Simulation summary

Task: estimate the DD-PBE0 on HSE06 geometries result for Hg_Mg in periclase (magnesium monoxide) (charge -1, spin 1/2, about Oh symmetry, nucleus: Mg with 6 O at 1.93 to 2.13 Å, 4.29 Å from the atom with the most spin, mean of 6 alike) (remark: the isotropic part lacks core polarization).
Answer: isotropic ²⁵Mg hyperfine coupling a -6.03 MHz and axial ²⁵Mg hyperfine coupling b (A∥ = a + 2b) -0.33 MHz